First-principles data

Compound & Case & Functional & Remark & Result \\
\hline
O_i defect in amorphous In-Zn oxide, cation ratio In:Zn = 1:5 & at a site where it rests at charge 0 as a peroxide ion, with O bonded to Zn at 1.96 Å, Zn at 2.01 Å, Zn at 2.17 Å, and O bonded to Zn at 2.05 Å, In at 2.20 Å, Fermi level at the conduction band minimum, against ½O2 & HISS & a learned potential made the glass; not checked against measurements, and a related check on crystals missed; a single hole may be bound too weakly; one site in one model; a lower form of another sort isn't counted & ΔE_f (charge -1) 0.68 eV \\
gas-phase dissociation Cu(NEt2) → Cu + NEt2 & - & ωB97M-V//ωB97X-D3(BJ) & not checked against measurements & D_0 1.97 eV \\
dissociation of adsorbed HN(CH₃)₂ into adsorbed N(CH₃)₂ and H on the Al/Ir-terminated IrAl(110) surface & - & harmonic transition-state theory on rev-vdW-DF2 & this method missed its lab check on barriers & log10 k_fwd (s⁻¹) at 200 °C 5.2; log10 k_fwd (s⁻¹) at 300 °C 6.5; log10 k_fwd (s⁻¹) at 400 °C 7.5; log10 k_b (s⁻¹ per site, unit coverages) at 300 °C 5.8; reactive sticking coefficient at 300 °C (log10) -0.7 \\
gas-phase reaction Nb(iBu)F4 → NbF4 + iBu & - & a collision-limit estimate on PBE0-D3(BJ) & not checked against measurements & upper-limit estimate of log10(k_∞ / s⁻¹) at T = 200 °C -4.0; upper-limit estimate of log10(k_∞ / s⁻¹) at T = 300 °C 0.2; upper-limit estimate of log10(k_∞ / s⁻¹) at T = 400 °C 3.1 \\